First-principles data

CaGa2S4 [No. 70] | r2SCAN (remark: without LO-TO splitting) | top optical phonon: 411 cm⁻¹
Hf9Li2Mg4N14 [No. 164], wavelength: 633, thickness: 10 | r2SCAN, from the optical spectrum | plasma energy of the free electrons: 3.58 eV
PtHf2Se4S2 [P3m1], temperature: 300 | r2SCAN+D4 | share of the heat-carrying phonons' scattering that is by four-phonon collisions at 300 K by the Boltzmann equation in r2SCAN: 8 % | free path beyond which half of the heat is carried at 300 K by the Boltzmann equation in r2SCAN: 88.8 nm
NbPSiTl3 [No. 129] | a learned potential, which relaxed it where DFT didn't | volume, as a learned potential alone relaxes it: 21.44 Å³ per atom | formation energy, as a learned potential alone relaxes it: -0.291 eV per atom | energy above rivals, as a learned potential alone relaxes it: 79 meV per atom
La2CF [R-3m] | r2SCAN | plasma energy in r2SCAN: 4.29 eV | resistivity at 300 K of a square wire 8 nm wide in r2SCAN: 47.9 μΩ cm | phonon-limited resistivity at 77 K by Ziman's formula in r2SCAN: 4.25 μΩ cm | rise of the phonon-limited resistivity with temperature at 300 K in r2SCAN: 0.39 % per K | Drude lifetime of the electrons at 300 K in r2SCAN: 8.4 fs | ratio of the highest to the lowest resistivity by direction in r2SCAN: 1.3
Ni16P6Ru4Ti3 [No. 5] | r2SCAN | net moment: 0.0 μB per atom
CaLiPd [No. 62], wavelength: 633, thickness: 10 | PBEsol | least plasma energy over polarisations: 3.27 eV | reflectance at 633 nm: 57 % | plasmonic quality −ε1/ε2 at 633 nm: 0.42 | lightness L*: 79 | redness a*: 0.00 | yellowness b*: 4
IrSiTh [No. 109] | r2SCAN | volume: 21 Å³ per atom
N3O3Sr2W2 [No. 166] | r2SCAN, for the best-conducting or the mean polarisation | energy of the lowest plasmon for the best-conducting or the mean polarisation: 1.55 eV
NbP [Fm-3m] | r2SCAN | density: 6.33 g/cm³ | cohesive energy: 5.61 eV/atom | states at Fermi level: 0.698 per eV per atom [expt.: NbP (β, I41md): density 6.48 g/cm³]
CuScSi [No. 189] | r2SCAN | width of the hyperbolic range of photon energy: 0.00 eV | chroma C*: 2 | lightness L*: 75 | redness a*: 0.00 | yellowness b*: 2 | least plasma energy over polarisations: 1.79 eV
Ga6PbSi4 [No. 167] | r2SCAN | density: 5.87 g/cm³ | energy above competing phases: 326 meV/atom | cohesive energy: 3.18 eV/atom | states at Fermi level: 0.46 per eV per atom